Calculated properties

| Compound | Symmetry | Case | Theory | Remark | Result |
|---|---|---|---|---|---|
| AgCrP2S6 | P2/c | sheet, 1 layer | HSE03 | not the ground state; doubtful | hole effective mass (harmonic mean over directions) 3.241 m₀ |
| Y3Zr3TaN8 | R-3m, #166 | - | optB88-vdW | - | electronic DOS in a window of about ±0.4 eV centered on the Fermi energy 0.182 states/eV per atom |
| LaYCo2 | Amm2, #38 | (0 1 0)-oriented surface, 8.0 Å slab | DFT (r2SCAN) | - | γ_surf 1.18 J/m^2 |
| CaNiGa6 | P4/mmm, #123 | Zn-for-Ga substitution (5-fold site), 1 of 24 replaced | DFT (r2SCAN) | - | unit cell dimension a 4.172 Å; lattice constant c 8.076 Å; average nearest-neighbor distance at the 5-coordinate dopant site 2.507 Å; lattice volume change on a per-atom basis -0.393 % |
| TiAl5 | Cmmm | (100) surface, 7.9 Å film | hybrid DFT (HSE06) | - | work function Φ 4.41 eV |
| SnPtS2Te2 | P3m1 | - | r2SCAN+rVV10 | - | electronic DOS in a window of about ±0.4 eV centered on the Fermi energy 0.251 states/eV per atom |
| Mg2Cr2O7 | C2/m, #12 | - | hybrid DFT (HSE06) | - | computed electronic band gap 1.01 eV |
| ordered PbCd3Se2.5Te1.5 | P1, #1 | neutral antisite Se on the Pb sublattice (next to 4 Se and 1 Te), 32-atom simulation cell | DFT (PBEsol) | - | computed largest eigenvalue gap in the neighborhood of the Fermi level 0.532 eV; computed energy gap between occupied and unoccupied states 0.532 eV |
| La2ScGe2 | P4/mbm, #127 | neutral interstitial La, 30-site supercell, all Δμ = 0 relative to the elemental phases | PET-MAD-S 1.6 (machine-learned potential) | - | formation enthalpy 2.80 eV |
| ordered PbS0.5Se0.5 | I41/amd, #141 | (1 1 0)-oriented surface, 8.5 Å slab | TASK | - | E_vac − E_VBM 4.66 eV |
| In7Al28As13SSb21 | R3, #146 | - | DFT (r2SCAN) | - | unit cell dimension a 11.35 Å; lattice constant c 52.40 Å |
| Hf3NiGe2 | Pnma, #62 | (1 0 0)-oriented surface, 10.6 Å slab | DFT (PBEsol) | - | computed electronic band gap 0.00 eV |
| delta-Pd2Al3 | - | W-for-Pd substitution, 1 of 18 replaced | DFT (r2SCAN) | - | electronic DOS in a window of about ±0.4 eV centered on the Fermi energy 0.308 states/eV per atom |
| TiIr2 | Cmmm, #65 | - | DFT-LDA | - | electronic DOS in a window of about ±0.2 eV centered on the Fermi energy 0.614 states/eV per atom |
| ordered In0.75Ga0.25P | P-4m2, #115 | B-for-Ga substitution, 1 of 4 replaced | DFT (r2SCAN) | - | energy of substitution 1.99 eV |
| ordered In0.5Al0.5Te | R3m, #160 | - | r2SCAN+SOC | - | heat of formation -0.35 eV atom⁻¹ |